{"compound": "C at an interstitial site near the interface between (11̄00)-oriented 4H-SiC and its SiO₂ overlayer", "system": "d = 1.2 Å into a-SiO₂ (interface 2), coordination 1 C + 3 Si for charge +2 and 4 Si for charge -2", "method": "HSE", "remark": "one site in one model; includes a wider rearrangement of the stack; the defect moves or rebonds away from this site; not converged with the cell's size; this method missed its lab check", "effective U for charge state 0 [eV]": 0.50, "effective U for charge state -1 [eV]": 1.40}
{"compound": "hydroxylated anatase TiO₂(001) slab with 4.7 terminally bound OH per nm² of surface", "system": "C atom (in C4H10AlO; bonded to H, O and 2 C) of the adsorbed product of the step O-H* + AlMe2(OiPr) → O-AlMe(OiPr)* + CH4, at a coverage of 0.78/nm²", "method": "r2SCAN ΔSCF on r2SCAN+rVV10 geometries", "remark": "not checked against measurements; the real surface's full reconstruction is left out; the product may have lower forms", "ΔBE(C 1s) vs. C bonded to H, O and 2 C in AlMe2(OiPr)(g) [eV]": -0.24, "initial-state part of the C 1s shift (relative to C bonded to H, O and 2 C in gaseous AlMe2(OiPr)) [eV]": 0.72, "ΔBE_fs(C 1s) relative to C bonded to H, O and 2 C in gas-phase AlMe2(OiPr) [eV]": -0.96}
{"compound": "P at the fcc Cu Σ13(431)[1̄11] STGB", "system": "with 1.02 solute atoms per square nanometre", "method": "GGA-PBEsol", "remark": "the same calculation in r2SCAN missed its lab check", "solute segregation energy from its most stable site in bulk Cu to the most favourable segregation site (negative for exothermic segregation) [eV]": -0.83}
{"compound": "pristine GaN(101̄0)", "system": "surface Ga atom (bonded to 3 N, and to Cl of the adsorbate; level with the adsorbate-free surface's top heavy atom; one of 2 alike) beside intact adsorbed HfCl4, at a coverage of 1.01/nm²", "method": "r2SCAN ΔSCF on r2SCAN+rVV10 geometries", "remark": "its lab check passed, but had no case like this", "Ga 2p3/2 core-level shift with respect to the substrate line [eV]": 0.41, "initial-state part of BE(Ga 2p3/2) − BE(substrate Ga 2p3/2) [eV]": 0.31, "core-hole screening contribution to the Ga 2p3/2 BE shift relative to the substrate signal [eV]": 0.10}
{"compound": "hydroxyl-terminated hexagonal La₂O₃(0001) with a surface OH density of 10.0 nm⁻²", "system": "reaction O-H* + O-ZrCl3* → (O)2ZrCl2* + HCl (later ligand exchange; following O-H* + ZrCl4 → O-ZrCl3* + HCl; the grafted Zr is bonded to one O and two OH of the surface), surface cell area 1.20 nm²", "method": "rev-vdW-DF2//r2SCAN+rVV10", "remark": "r2SCAN+rVV10 missed its lab check on barriers; a lower path may exist; may be largely strain; other bonds change too; the path ends above the lowest product, and the step's own rise may be far lower", "effective energy barrier including the desorption step (largest climb from any state to any later state) [eV]": 2.13}
{"compound": "formation of Ta((CH₃)₃CNH)(N(CH₃)₂)3(SiH₃) from Ta((CH₃)₃CN)(N(CH₃)₂)3 and SiH₄ in the gas phase", "method": "transition-state theory with Eckart tunneling on PW6B95-D3(BJ)//ωB97X-D3(BJ)", "remark": "not checked against measurements; may be far slower at low pressure", "base-10 logarithm of the limiting high-pressure rate constant k∞ in cm³ molecule⁻¹ s⁻¹ at 100 °C": -28.7, "base-10 logarithm of the limiting high-pressure rate constant k∞ in cm³ molecule⁻¹ s⁻¹ at 200 °C": -25.6, "base-10 logarithm of the limiting high-pressure rate constant k∞ in cm³ molecule⁻¹ s⁻¹ at 300 °C": -23.4, "base-10 logarithm of the limiting high-pressure rate constant k∞ in cm³ molecule⁻¹ s⁻¹ at 400 °C": -21.8}
{"compound": "Mo(110) without adsorbates", "system": "one impact of a neutral 75 eV Ar atom, target at 0 K, bombarded at normal incidence, line of incidence 0.87 Å from Mo in the surface plane and 0.84 Å from Mo 2.1 Å beneath it, depth zero at the highest host atom, negative on the vacuum side", "method": "r2SCAN molecular dynamics", "remark": "one trajectory, not a mean", "projectile's kinetic energy 0.7 fs into the simulation [eV]": 75.02, "projectile's kinetic energy 4.1 fs into the simulation [eV]": 75.00, "projectile's kinetic energy 7.5 fs into the simulation [eV]": 74.80, "projectile's kinetic energy 10.9 fs into the simulation [eV]": 73.76, "projectile's kinetic energy 14.4 fs into the simulation [eV]": 66.50, "projectile's kinetic energy 18.4 fs into the simulation [eV]": 36.67}
{"compound": "polar o-ZrO₂ with 6.25% of the cations replaced by In and 1.56% of the O sites left vacant as compensation", "system": "on a (111) polar-phase template at +2% epitaxial strain, in its own energetically favored orientation, one Zr₃₀In₂O₆₃ quasirandom configuration", "method": "DFT-LDA", "remark": "not checked against measurements", "theoretical E_gap (counting any defect levels) [eV]": 3.5}